First-principles data

rutile tin(IV) oxide in P42/mnm, No. 136, In atom occupying a Sn lattice site (In_Sn), charge +1, spin 1, about C2v symmetry, nucleus: Sn with 6 O at 2.06 to 2.07 Å, 3.73 Å from the atom with the most spin, mean of 2 alike | PBEsol on HSE06 geometries (remark: not a gapped ground state in this method; the isotropic part lacks core polarization) | a_iso(¹¹⁹Sn) 16.1 MHz | ¹¹⁹Sn dipolar hyperfine coupling T (A∥ = a_iso + 2T) -0.20 MHz